Task: estimate the ωB97X-V result for the pre-reactive complex for gas-phase ligand exchange between WH3(O)F and BH3 to form WH4(O) and BH2F (singlet).
Answer: separation of the boron and fluorine atoms between which the reaction forms a bond 3.19 Å and boron-fluorine bond order from Mayer analysis for the bond that the reaction forms 0.00

Q: What does ωB97X-D3(BJ) give for the post-reaction complex of the ligand exchange InHF2 + BH3 → InH2F + BH2F in the gas phase (singlet)?
A: The separation of the boron and fluorine atoms between which the reaction forms a bond is 1.51 Å and the boron-fluorine bond order from Mayer analysis for the bond that the reaction forms is 0.69.

Task: estimate the ωB97X-D3(BJ) result for an intermediate minimum on the potential energy surface for the gas-phase ligand exchange TaH2F3 + BH3 → TaH3F2 + BH2F (singlet, with both the old and the new bonds).
Answer: separation of the boron and fluorine atoms between which the reaction forms a bond 1.45 Å and boron-fluorine bond order from Mayer analysis for the bond that the reaction forms 0.80